{"formula": "Li8N2Te", "sg": "I41md", "case": "O on N's site, in the growth that favours it most", "xc": "r2SCAN with HSE06 band edges", "formation energy at the VBM for charge state +1 [eV]": -1.00}
{"formula": "Sr6ZrO8", "sg": "Fm-3m", "case": "N on O's site, site 24e at 0.21 0 0, in the growth that favours it most", "xc": "r2SCAN with HSE06 band edges", "remark": "further charges may be stable", "formation energy at the VBM for charge state +2 [eV]": 0.14, "formation energy at the VBM for charge state +1 [eV]": 0.56}